Calculated properties

Compound	Symmetry	Theory	Result
LiMgPdAl	R-3m, #166	r2SCAN meta-GGA	calculated bandgap energy 0.0 eV
Ca2NI	R-3m	r2SCAN+rVV10	CBM effective mass 0.57 mₑ